Computed values

| Crystal | Space group | System | Functional | Remark | Result |
|---|---|---|---|---|---|
| AmOCl | P4/nmm, No. 129 | neutral Cu interstitial defect, 24 atoms/cell | hybrid DFT (HSE06) | doubtful | electronic DOS in a window of about ±0.4 eV centered on the Fermi energy 0.170 states/eV per atom; spin polarization P close to the Fermi level 100 % |
| Fe3Pt5 | P2/m | Ir substituting for Pt (site 4 of 4), 1 in 20 | DFT (r2SCAN) | - | electronic DOS in a window of about ±0.4 eV centered on the Fermi energy 0.635 states/eV per atom; total spin magnetic moment of the cell 0.069 μB; maximum local spin moment 3.397 μB |
| Ti₅Sc₃N₈ | R3̄m, No. 166 | - | DFT (r2SCAN) | - | electronic DOS in a window of about ±0.4 eV centered on the Fermi energy 0.353 states/eV per atom |
| Mo2CoRh5 | Amm2 | - | hybrid DFT (HSE06) | - | electronic DOS in a window of about ±0.4 eV centered on the Fermi energy 0.481 states/eV per atom; spin polarization P close to the Fermi level 6.63 % |
| Pd₄HfSc₃ | R3̄m, No. 166 | Nb substitutional on Hf, 1/4 substitution | DFT-PBEsol | - | electronic DOS in a window of about ±0.4 eV centered on the Fermi energy 0.831 states/eV per atom |
| VWTa₂S₈ | Imm2, No. 44 | neutral Ta vacancy defect, 24 atoms/cell | rVV10 | - | electronic DOS in a window of about ±0.4 eV centered on the Fermi energy 0.535 states/eV per atom |
| MoNbSi | Pnma, No. 62 | - | mBEEF | - | electronic DOS in a window of about ±0.4 eV centered on the Fermi energy 0.651 states/eV per atom |
| Mg2FeRh4Ge | P4/mmm | neutral Mg vacancy (site 2 of 2), 32-atom cell | DFT (r2SCAN) | - | electronic DOS in a window of about ±0.4 eV centered on the Fermi energy 0.330 states/eV per atom; spin polarization P close to the Fermi level 0.28 %; total spin magnetic moment of the cell 18.57 μB; maximum local spin moment 3.540 μB |
| MoW3Pt4 | Fmm2 | - | DFT (r2SCAN) | - | electronic DOS in a window of about ±0.4 eV centered on the Fermi energy 0.572 states/eV per atom; energy relative to the composition-weighted average of MoPt and WPt in their Pmma forms -2.238 meV per atom |
| Zr3Ta4C7 | C2/m | Hf substituting for Zr (site 1 of 2), 1 in 9 | r2SCAN+SOC | - | electronic DOS in a window of about ±0.4 eV centered on the Fermi energy 0.252 states/eV per atom |
| BiPd₉Fe₂ | P4/mmm, No. 123 | Pt substitutional on Pd (site 2 of 4), 1/18 substitution | DFT (r2SCAN) | - | electronic DOS in a window of about ±0.4 eV centered on the Fermi energy 0.678 states/eV per atom; spin polarization P close to the Fermi level -41.19 %; total spin magnetic moment of the cell 18.79 μB; maximum local spin moment 3.550 μB |
| FeCo | P4mm, No. 99 | neutral B interstitial defect, 32 atoms/cell | DFT (r2SCAN) | - | electronic DOS in a window of about ±0.4 eV centered on the Fermi energy 0.467 states/eV per atom; spin polarization P close to the Fermi level -45.34 %; total spin magnetic moment of the cell 73.84 μB; maximum local spin moment 3.046 μB |
| CrMoV₂ | P4/mmm, No. 123 | neutral Cr vacancy defect, 32 atoms/cell | r2SCAN+rVV10 | - | electronic DOS in a window of about ±0.4 eV centered on the Fermi energy 0.925 states/eV per atom |
| LaY2Pd9 | P4/mmm | neutral Pd interstitial, 24-atom cell | r2SCAN+D3(BJ) | - | electronic DOS in a window of about ±0.4 eV centered on the Fermi energy 0.327 states/eV per atom |
| B2 RuTi | Pm3̄m, No. 221 | Gd substitutional on Ti, 1/16 substitution | DFT-PBEsol | - | electronic DOS in a window of about ±0.4 eV centered on the Fermi energy 0.318 states/eV per atom; spin polarization P close to the Fermi level -2.53 %; total spin magnetic moment of the cell 7.033 μB; maximum local spin moment 6.868 μB |
| Ru4GeSi3 | P4/mmm | In substituting for Ge, 1 in 4 | r2SCAN+SOC | - | electronic DOS in a window of about ±0.4 eV centered on the Fermi energy 0.190 states/eV per atom |